Calculated properties

According to GGA-PBE, Zr4AlN3 (space group P63/mmc) has a mass per unit volume of 6.295 g/cm³, a nearest-neighbor distance averaged over all atoms of 2.368 Å, a unit-cell parameter a of 3.246 Å, a unit-cell parameter c of 25.08 Å and an average Zr-site bond length (first coordination sphere) of 2.288 Å.